DFT results

At the HSE06-D3(BJ)//r2SCAN+rVV10 level, the etch step (*O)3SiF + HF(g) + HF(g) → (*O)2SiF2 + *OH + HF(g) (HF breaking the Si-O back bond, with a second HF as the proton's relay) on (101) face of α-cristobalite SiO₂ carrying 4.9 NH₂ per nm² (cell area 1.63 nm²) (remark: the surface is metastable, as it has a lower form) shows a calculated gap of the thin slab with its surface states (before the step) of 5.92 eV, a highest occupied level of the slab (before the step, relative to vacuum) of -6.62 eV, a lowest unoccupied level of the slab (before the step, relative to vacuum) of -0.70 eV, a calculated gap of the thin slab with its surface states (after the step, with any gaseous product gone) of 5.99 eV, a highest occupied level of the slab (after the step, with any gaseous product gone, relative to vacuum) of -6.78 eV and a lowest unoccupied level of the slab (after the step, with any gaseous product gone, relative to vacuum) of -0.80 eV.